LDA gives HfTi3V2Si4Ge2 (Pmm2) (remark: doubtful: it includes the strain energy of another functional's geometry) an energy of mixing from Ti2VSi2Ge and Hf2VSi2Ge in the Cmmm structure of 8.207 meV/atom.